DFT results

According to r2SCAN ΔSCF, a Zn atom (with a share of the trapped electrons; neighbours O at 1.98, 2.12 and 2.14 Å; nearest metal Zn at 2.57 Å; 1.67 Å from the defect) at an O vacancy (charge 0; the missing O was bonded to 1 In and 2 Zn; nearest metals Zn at 1.7 Å, Zn at 1.7 Å, In at 2.5 Å, Ga at 3.6 Å and Zn at 3.6 Å) in InGaZnO4 (amorphous, quench rate = 270 K/ps) (remark: not checked against measurements; a learned potential made the glass) has a ΔBE(Zn 2p) relative to the Zn mean in the defect-free film of -0.32 eV.
At the HSE06 ΔSCF on r2SCAN geometries level, a Zn atom (neighbours O at 1.98, 2.00 and 2.05 Å; H at 1.62 Å; nearest metal Zn at 3.00 Å; 1.62 Å from the defect) at an O vacancy holding one H (charge -1; as H on metal; the missing O was bonded to 1 Ga and 2 Zn; nearest metals Ga at 1.5 Å, Zn at 1.7 Å, Zn at 1.8 Å, Zn at 2.7 Å and Ga at 3.3 Å) in amorphous mixed oxide of indium, gallium and zinc in the atomic proportions 1:3:6 (remark: not checked against measurements; a learned potential made the glass; metals trap two of the electrons, and in HSE06 such forms are almost never as stable as charge +1; without the cell's charged background, about 0.2 eV higher per unit of positive charge) shows a ΔBE(Zn 2p) relative to the Zn mean in the defect-free film of -0.03 eV.
According to HSE06 ΔSCF, a Zn atom (bonded to 4 O at 1.93 to 2.16 Å; 2.2 Å from the defect's centre; 6.8 Å into the amorphous InGaZnO4 from the interface) at an O vacancy (charge 0; 6.5 Å into the amorphous InGaZnO4 from the interface) in a stack of amorphous InGaZnO4 with an amorphous HfO2 overlayer (remark: atoms' shifts narrowly missed their lab check; one small model of the interface) has a ΔEB(Zn 2p) relative to the same atom in the defect-free system of 0.44 eV.
According to HSE06 ΔSCF on r2SCAN geometries, a Zn atom (neighbours O at 1.95, 1.97, 2.03 and 2.04 Å; nearest metal Zn at 2.87 Å) in amorphous In-Zn oxide (In:Zn = 1:3) (defect-free, quenched sample 1) (remark: not checked against measurements; a learned potential made the glass) has a ΔBE(Zn 2p) relative to the Zn mean in the defect-free film of 0.18 eV.
According to PBEsol ΔSCF on r2SCAN geometries, substitutional P on the O site (P_O) in wurtzite zinc oxide in P63mc (charge -1, atom: Zn with 3 O at 2.00 Å and 1 P at 2.21 Å, 2.2 Å from the defect) (remark: such values missed their lab check, which had only other elements) has a Zn 2p core-level shift (CLS) referenced to the ideal bulk crystal of -0.56 eV.
According to r2SCAN ΔSCF, a Zn atom (with a share of the trapped electrons; neighbours O at 1.88, 2.01 and 2.14 Å; nearest metal Ga at 2.44 Å; 1.4 Å from the defect) at an O vacancy (charge 0; the missing O was bonded to 1 Ga and 3 Zn; nearest metals Zn at 1.4 Å, Ga at 1.6 Å, Zn at 2.0 Å, Zn at 2.0 Å and Ga at 3.1 Å) in amorphous mixed oxide of indium, gallium and zinc in the atomic proportions 1:3:2 (remark: not checked against measurements; a learned potential made the glass) has a ΔBE(Zn 2p) relative to the Zn mean in the defect-free film of -0.07 eV.
According to HSE06 ΔSCF on r2SCAN geometries, a Zn atom (with a share of the trapped electrons; neighbours O at 2.03, 2.03 and 2.04 Å; nearest metal Zn at 2.67 Å; 1.66 Å from the defect) at an O vacancy holding one H (charge -1; as H on metal; the missing O was bonded to 1 Ga and 2 Zn; nearest metals Zn at 1.6 Å, Zn at 1.7 Å, Zn at 2.1 Å, Zn at 2.2 Å and Zn at 3.3 Å) in amorphous In-Ga-Zn oxide (In:Ga:Zn = 1:1:4) (remark: not checked against measurements; a learned potential made the glass; it may ionize in a larger cell; metals trap two of the electrons, and in HSE06 such forms are almost never as stable as charge +1; includes a lasting rearrangement of the glass; without the cell's charged background, about 0.2 eV higher per unit of positive charge) has a ΔBE(Zn 2p) relative to the Zn mean in the defect-free film of -0.09 eV.
At the r2SCAN ΔSCF level, a Zn atom (neighbours O at 1.96, 2.02 and 2.08 Å; H at 1.68 Å; nearest metal Zn at 2.79 Å; 1.68 Å from the defect) at an O vacancy holding one H (charge +1; as H on metal; the missing O was bonded to 4 In and 1 Zn; nearest metals Zn at 1.9 Å, In at 2.4 Å, In at 2.6 Å, In at 2.8 Å and In at 2.8 Å) in amorphous In-Zn-O with In:Zn = 5:1 (remark: not checked against measurements; a learned potential made the glass; without the cell's charged background, about 0.2 eV higher per unit of positive charge) shows a ΔBE(Zn 2p) relative to the Zn mean in the defect-free film of 0.53 eV.